Task: estimate the HSE06@PBE result for Al1 Ga2 In1 O6 in R3, #146 (under biaxial strain of +2% in the (0001) plane).
Answer: calculated smallest direct gap 3.792 eV

Task: estimate the r2SCAN result for NbSiO4 in I41md.
Answer: volume 9.7 Å³/atom

Q: What does PBE give for ordered WGe₀.₂Si₁.₈ in Fmm2, #42 (remark: doubtful: the average over energy may be far from the value at the Fermi level itself, and can even change the other way)?
A: The density of states within about 0.4 eV of the Fermi level is 0.149 states/eV per atom.

Q: What does HSE06@PBE give for K4ZnP2 in C2221 (+4.5% biaxial strain in the (001) plane)?
A: The calculated band gap is 1.59 eV.

Task: estimate the r2SCAN result for ordered W₀.₂₅Mo₀.₇₅Si₂ in C2/m, #12.
Answer: volume 13.4 Å³/atom

Q: What does rev-vdW-DF2 give for SnGe3S2Se2 in Pm (+2.4% uniaxial strain along [010])?
A: The volume is 23.2 Å³/atom.

Task: estimate the MACE-MPA-0 (machine-learned potential) result for Co1 Fe1 Ni2 in P4mm, #99.
Answer: lowest optical phonon at the zone centre (negative if imaginary) 122.8 cm⁻¹

Task: estimate the PBEsol result for Ga2 S2 Te1 in I4/mmm, #139.
Answer: density of states within about 0.2 eV of the Fermi level 0.691 states/eV per atom